Simulation summary

formula & space group & system & functional & remark & result \\
\hline
Ga$_3$AlP$_4$ & No. 215 & point defect Co$_\text{Ga}$, chemically ordered alloy & r²SCAN & - & nearest-neighbor Co-P distance (charge state +1) 2.20 Å; off-center distance of the Co dopant, charge state +1 0.06 Å; nearest-neighbor Co-P distance (charge state -1) 2.28 Å; off-center distance of the Co dopant, charge state -1 0.01 Å; nearest-neighbor Co-P distance (charge state -2) 2.26 Å; off-center distance of the Co dopant, charge state -2 0.11 Å \\
amorphous In-Zn oxide (In:Zn = 2:1) & - & O atom (bonded to 1 In and 3 Zn at 1.94 to 2.30 Å), defect-free, quenched sample 5 & LAK on r²SCAN geometries & such values missed their lab check; a learned potential made the glass & electric quadrupole coupling constant C_Q of the O-17 nucleus -1.95 MHz \\
GaN(0001) with 75 % Cl coverage relative to top-layer Ga & - & etch step *GaCl + *N + HF(g) + HF(g) → *GaCl-F + *N-H + HF(g), where F is shared with Ga and Ga (HF splitting its H-F bond over GaCl and N, with a second HF as the proton's relay), initial d(N–Ga) = 1.93, 1.94, 1.95, 1.98 Å at one N site, 1.05 nm² supercell & ωB97M-V//r²SCAN+rVV10 & not checked against measurements; a higher saddle may lie on the way; other bonds change too; the polar slab has an unscreened field; the saddle covers only a later part of the step & activation barrier relative to the adsorbed state 1.89 eV; transition state energy with respect to the separated reactants 0.92 eV; overall energy barrier, desorption included (largest energy rise from any state to any later state) 1.89 eV \\
initially bare TiN(100), after 11.2 exchanges per nm² of N for 2 O & - & one impact of a neutral 25 eV Ar atom, incident along the normal, aimed at a point 0.1 Å from the highest Ti atom, on a line that passes 0.10 Å from Ti at the top and 1.69 Å from O 0.4 Å above the top, slab at 0 K, depths below the host's highest atom, negative above it & r²SCAN molecular dynamics & one trajectory, not a mean & kinetic energy carried by the projectile 46.7 fs into the trajectory 2.43 eV; kinetic energy carried by the projectile 63.4 fs into the trajectory 2.82 eV; kinetic energy carried by the projectile 81.5 fs into the trajectory 2.86 eV; kinetic energy carried by the projectile 98.3 fs into the trajectory 2.84 eV \\
the reaction RhCl(PF3)2* → RhCl(PF3)* + PF3* on Rh(211) precovered with 5.6 Al per nm² & - & 1.78 nm² cell & optB88-vdW//rev-vdW-DF2 & the same calculation in rev-vdW-DF2 missed its lab check on clean surfaces' barriers & TS energy vs. gas-phase reactant -3.54 eV \\
Zn_Hf defect near the interface between amorphous HfO$_2$ and the amorphous InGaZn$_4$O$_7$ beneath it & - & located 1.9 Å from interface 2 within amorphous HfO$_2$, 8 O nearest neighbours, E$_F$ at VBM(a-InGaZn$_4$O$_7$), μ referenced to hcp Zn, hcp Hf & HISS & one site in one model; includes a wider rearrangement of the stack; a hybrid's energy for a metal is a doubtful reference; not checked against measurements & defect formation energy E$_f$ for q = -2 13.68 eV \\
bulk NiF2 & P42/mnm & etch reaction NiF2(s) + H2(g) → NiHF(g) + HF(g) & rev-vdW-DF2//r²SCAN+rVV10 & only r2SCAN+rVV10 has a lab check's verdict; a structure isn't fully relaxed & total reaction energy per atom removed 3.57 eV \\
the reaction CCHCHCHCHC* → CCHCHCCHC* + H* on Al/Ru-terminated RuAl(110) & - & - & optB88-vdW//rev-vdW-DF2 & not checked against measurements & reaction energy with each species adsorbed separately 0.08 eV \\